Calculations on the product complex of the gas-phase protolysis Ir(acac)3 + HI → Ir(acac)2I + Hacac (singlet; Hacac: acetylacetone (enol), acac: acetylacetonate) with ωB97X-D3(BJ) yield a H-O distance (bond that the reaction forms) of 0.99 Å and a H-O Mayer bond order (bond that the reaction forms) of 0.90. With ωB97X-D3(BJ), we obtain for the reactant complex of the gas-phase protolysis Al(CH3CH(CH3)O)(CH3)2 + HBr → Al(CH3)2Br + CH3CH(CH3)OH (2S+1 = 1) a H-O distance (bond that the reaction forms) of 1.66 Å and a H-O Mayer bond order (bond that the reaction forms) of 0.09. Calculations on the transition state of the gas-phase silylation Sc(acac)3 + SiH4 → Sc(SiH3)(acac)2 + Hacac (singlet path; Hacac: acetylacetone (enol), acac: acetylacetonate) with ωB97X-D3(BJ) yield a H-O distance (forming bond) of 1.01 Å and a H-O Mayer bond order (forming bond) of 0.77.